Simulation summary

| Compound | Space group | System | Theory | Remark | Result |
|---|---|---|---|---|---|
| ferroelectric orthorhombic HfO2 | - | Sr-for-Hf substitution neighboring a C-for-O substitution (SrHf–CO), lowest-energy configuration for each charge state | DD-r²SCAN | not checked against measurements | lowest principal value of the force dipole tensor at defect charge q = 0 (positive when it dilates the crystal) 13.9 eV; second-largest principal component of the elastic dipole tensor for charge state 0 (positive if the defect expands the lattice) 19.1 eV; P_1 in the 0 charge state (elastic dipole principal values ordered P_1 ≥ P_2 ≥ P_3, positive for dilatation of the crystal) 28.3 eV |
| quartz (SiO2) | P3_221 | interstitial H neighboring a Ga-for-Si substitution (H_i–Ga_Si), lowest-energy configuration for each charge state | DD-r²SCAN | the pair may not be bound; not checked against measurements | minimum principal component of the elastic dipole tensor, charge state -2, Fermi level at the valence band maximum (positive for expansion) 1.6 eV; middle principal elastic dipole moment at charge -2, Fermi level at VBM (sign convention: positive expands the crystal) 4.8 eV; P_1 in the -2 charge state for E_F = E_v (elastic dipole principal values ordered P_1 ≥ P_2 ≥ P_3, positive for dilatation of the crystal) 7.9 eV |
| GaN | - | Li-for-Ga substitution neighboring a Fe-for-Ga substitution (LiGa–FeGa), lowest-energy configuration for each charge state | DFT-HSE06 | not checked against measurements | minimum principal component of the elastic dipole tensor, charge state -2, Fermi level at the valence band maximum (positive for expansion) 2.1 eV; middle principal elastic dipole moment at charge -2, Fermi level at VBM (sign convention: positive expands the crystal) 2.6 eV; P_1 in the -2 charge state for E_F = E_v (elastic dipole principal values ordered P_1 ≥ P_2 ≥ P_3, positive for dilatation of the crystal) 4.9 eV |
| 3C-SiC | F-43m | C-on-Si antisite defect neighboring a B-for-Si substitution (CSi–BSi), lowest-energy configuration for each charge state | DFT-HSE06 | the pair may not be bound; not checked against measurements | minimum principal component of the elastic dipole tensor, charge state -1, Fermi level at the valence band maximum (positive for expansion) -23.5 eV; middle principal elastic dipole moment at charge -1, Fermi level at VBM (sign convention: positive expands the crystal) -23.3 eV; P_1 in the -1 charge state for E_F = E_v (elastic dipole principal values ordered P_1 ≥ P_2 ≥ P_3, positive for dilatation of the crystal) -23.0 eV |